DFT results

When W2IrCu (space group I4/mmm) is calculated with TPSS (remark: doubtful: it includes the strain energy of another functional's geometry), the formation energy is 0.16 eV/atom. We ran DFT (r2SCAN) on Al2In3N5 (space group I-4m2) and found that its Hill shear modulus is 75.59 GPa, its aggregate Young's modulus Y (VRH) is 196.8 GPa, its C11 is 293.5 GPa, its C12 is 67.42 GPa and its C13 is 137.9 GPa.